According to DFT-HSE06, BiHf2SbTi2 [I4mm] has a density of states N(E) averaged over approximately E_F ± 0.2 eV of 0.446 states/eV per atom.
According to TM, Co2GaHf2Pt2Zn [P-4m2] has a density of states N(E) averaged over approximately E_F ± 0.2 eV of 0.267 states/eV per atom, a near-E_F spin polarization of 83.40 % and a largest single-site spin moment (m_max) of 1.374 μB.
At the DFT (LDA) level, CTe2 [P-3m1] shows a density of states N(E) averaged over approximately E_F ± 0.2 eV of 0.630 states/eV per atom and a Fermi-surface average of v_F of 6.695 10⁵ m/s.
According to PBEsol+SOC, Al4Co3Pt [Im-3m] has a density of states N(E) averaged over approximately E_F ± 0.2 eV of 0.474 states/eV per atom, a largest single-site spin moment (m_max) of 0.462 μB and a maximum on-site orbital magnetic moment (absolute value) of 0.017 μB.
According to rSCAN, CoNi2Se4 [C2/m] (+1% biaxial strain in the (010) plane) has a density of states N(E) averaged over approximately E_F ± 0.2 eV of 0.584 states/eV per atom.
At the optB88-vdW level, B4Mo3Pt [Pmmm] (+1% uniaxial strain along [100]) shows a density of states N(E) averaged over approximately E_F ± 0.2 eV of 0.491 states/eV per atom.
At the WC level, F6Li2Mo [P312] (-1.5% biaxial strain in the (0001) plane) shows a density of states N(E) averaged over approximately E_F ± 0.2 eV of 0.860 states/eV per atom, a near-E_F spin polarization of 100 %, a largest single-site spin moment (m_max) of 1.554 μB, an energy relative to the unstrained structure of 1.413 meV/atom and a half-trace of the in-plane stress tensor (compression negative) of -1.339 GPa.
According to DFT-r2SCAN, CNTi2 [C2/m] (-1.5% uniaxial strain along [100]) has a density of states N(E) averaged over approximately E_F ± 0.2 eV of 0.305 states/eV per atom, an energy relative to the unstrained structure of 3.548 meV/atom and a uniaxial tensile stress (negative in compression) of -7.528 GPa.
At the rev-vdW-DF2 level, NbPt2S4Se2 [C2/m] (at 4.5 GPa) shows a density of states N(E) averaged over approximately E_F ± 0.2 eV of 0.507 states/eV per atom.
At the DFT-r2SCAN level, GaSbSe2Te [R3m] (at 2 GPa) (remark: doubtful: the average over energy may be far from the value at the Fermi level itself, and can even change the other way) shows a density of states N(E) averaged over approximately E_F ± 0.2 eV of 0.242 states/eV per atom.
According to DFT-HSE06, WC-type TaC [P-6m2] has a density of states N(E) averaged over approximately E_F ± 0.2 eV of 0.659 states/eV per atom, a Fermi-surface average of v_F of 4.432 10⁵ m/s, a G_Hill of 150.1 GPa, an isotropic Young's modulus in the Voigt–Reuss–Hill (VRH) scheme of 388.5 GPa, an elastic tensor component C11 of 563.1 GPa and an elastic tensor component C12 of 183.6 GPa. As measured, TaC (Fm-3m) has a shear modulus of 221 GPa and a Young's modulus of 550 GPa.
At the DFT-PBEsol level, SnTi2 [P63/mmc] (-1.2% biaxial strain in the (10-10) plane) shows a density of states N(E) averaged over approximately E_F ± 0.2 eV of 0.590 states/eV per atom, an energy relative to the unstrained structure of 3.947 meV/atom and a half-trace of the in-plane stress tensor (compression negative) of -3.006 GPa.
At the AM05 level, TeTi2 [P63/mmc] shows a density of states N(E) averaged over approximately E_F ± 0.2 eV of 0.658 states/eV per atom, a G_Hill of 60.11 GPa, an isotropic Young's modulus in the Voigt–Reuss–Hill (VRH) scheme of 150.9 GPa, an elastic tensor component C11 of 153.7 GPa, an elastic tensor component C12 of 60.32 GPa and an elastic tensor component C13 of 73.63 GPa.
According to PBEsol+SOC, CrPd4W [P4/mmm] (on the lattice of WMoPd4) has a density of states N(E) averaged over approximately E_F ± 0.2 eV of 0.997 states/eV per atom.
At the DFT-PBEsol level, Pt [Fm-3m] shows a density of states N(E) averaged over approximately E_F ± 0.2 eV of 1.794 states/eV per atom, a Fermi-surface average of v_F of 4.367 10⁵ m/s, a G_Hill of 66.20 GPa, an isotropic Young's modulus in the Voigt–Reuss–Hill (VRH) scheme of 184.6 GPa, an elastic tensor component C11 of 359.0 GPa and an elastic tensor component C12 of 256.1 GPa. Experimentally, it has a shear modulus of 64 GPa (approximate, depends on sample preparation), a Young's modulus of 167 GPa (thin rod), a C11 of 346.7 GPa (cubic, single crystal) and a C12 of 250.7 GPa (single crystal, 300 K).
According to DFT-HSE06, PdRuSi2 [P4mm] (on the lattice of NiPdSi2) has a density of states N(E) averaged over approximately E_F ± 0.2 eV of 0.412 states/eV per atom and a Fermi-surface average of v_F of 3.109 10⁵ m/s.
At the vdW-DF-C09 level, LaRuSi2 [Cmcm] shows a density of states N(E) averaged over approximately E_F ± 0.2 eV of 0.461 states/eV per atom.
At the DFT-HSE06 level, Ag2Mg4Pd [R-3m] shows a density of states N(E) averaged over approximately E_F ± 0.2 eV of 0.315 states/eV per atom.
At the MS1 level, NbPt2SSe5 [P3m1] shows a density of states N(E) averaged over approximately E_F ± 0.2 eV of 0.265 states/eV per atom.
At the DFT-HSE06 level, Co3Ge [Fm-3m] shows a density of states N(E) averaged over approximately E_F ± 0.2 eV of 0.384 states/eV per atom, a near-E_F spin polarization of -35.54 % and a largest single-site spin moment (m_max) of 1.938 μB.
According to DFT-r2SCAN, CoRuSi [P4/nmm] (+3% biaxial strain in the (001) plane) has a density of states N(E) averaged over approximately E_F ± 0.2 eV of 0.765 states/eV per atom, a near-E_F spin polarization of 16.15 % and a largest single-site spin moment (m_max) of 0.882 μB.
According to DFT (LDA), Au6MgTa [P4/mmm] has a density of states N(E) averaged over approximately E_F ± 0.2 eV of 0.617 states/eV per atom.
According to DFT-PBEsol, Ge2Hf2Mo [P4/mbm] has a density of states N(E) averaged over approximately E_F ± 0.2 eV of 0.287 states/eV per atom, a G_Hill of 96.07 GPa, an isotropic Young's modulus in the Voigt–Reuss–Hill (VRH) scheme of 243.3 GPa, an elastic tensor component C11 of 273.0 GPa, an elastic tensor component C12 of 167.7 GPa and an elastic tensor component C13 of 107.0 GPa.
According to DFT-PBEsol, Ce2Cl5N2 [Cmmm] (at 2 GPa) (remark: doubtful) has a density of states N(E) averaged over approximately E_F ± 0.2 eV of 0.960 states/eV per atom.
According to DFT-r2SCAN, Sr2VO4 [I4/mmm] (on the lattice of Sr2SiO4) has a density of states N(E) averaged over approximately E_F ± 0.2 eV of 0.255 states/eV per atom, a near-E_F spin polarization of 88.48 % and a largest single-site spin moment (m_max) of 0.950 μB.
According to DFT (LDA), PdNi2 [P-3m1] (+1.5% biaxial strain in the (0001) plane) has a density of states N(E) averaged over approximately E_F ± 0.2 eV of 1.744 states/eV per atom, a Fermi-surface average of v_F of 2.458 10⁵ m/s, a near-E_F spin polarization of -75.69 %, a largest single-site spin moment (m_max) of 0.731 μB, a magnetocrystalline anisotropy energy E_MCA (positive favors an easy axis) of 0.126 meV/atom and a K_MCA (> 0 for an easy axis) of 1.647 MJ/m³.
According to DFT-r2SCAN, Ta2Ti2W3 [R-3m] has a density of states N(E) averaged over approximately E_F ± 0.2 eV of 1.123 states/eV per atom, a G_Hill of 67.59 GPa, an isotropic Young's modulus in the Voigt–Reuss–Hill (VRH) scheme of 183.5 GPa, an elastic tensor component C11 of 309.6 GPa, an elastic tensor component C12 of 154.7 GPa and an elastic tensor component C13 of 171.9 GPa.
According to DFT-PBEsol, Co3FeN [Pm-3m] has a density of states N(E) averaged over approximately E_F ± 0.2 eV of 0.805 states/eV per atom, a near-E_F spin polarization of -68.50 %, a G_Hill of 121.0 GPa, an isotropic Young's modulus in the Voigt–Reuss–Hill (VRH) scheme of 312.8 GPa, an elastic tensor component C11 of 460.5 GPa and an elastic tensor component C12 of 148.1 GPa.
According to DFT-PBEsol, HfTi4MoSi4 [P4/m] (-1.2% uniaxial strain along [110]) has a density of states N(E) averaged over approximately E_F ± 0.2 eV of 0.463 states/eV per atom, an energy relative to the unstrained structure of 2.055 meV/atom and a uniaxial tensile stress (negative in compression) of -3.408 GPa.
At the DFT-HSE06 level, ordered Sc3Al0.5Ga0.5O [Fmmm] (-1% uniaxial strain along [010]) shows a density of states N(E) averaged over approximately E_F ± 0.2 eV of 0.406 states/eV per atom, an energy relative to the unstrained structure of 1.031 meV/atom and a uniaxial tensile stress (negative in compression) of -2.021 GPa.
According to DFT-PBEsol, Au2Nb3 [I4/mmm] has a density of states N(E) averaged over approximately E_F ± 0.2 eV of 0.690 states/eV per atom, a G_Hill of 66.05 GPa, an isotropic Young's modulus in the Voigt–Reuss–Hill (VRH) scheme of 178.1 GPa, an elastic tensor component C11 of 260.1 GPa, an elastic tensor component C12 of 173.6 GPa and an elastic tensor component C13 of 147.9 GPa.
According to DFT-PBEsol, AlC2Ta2Zr3 [P3m1] has a density of states N(E) averaged over approximately E_F ± 0.2 eV of 0.643 states/eV per atom.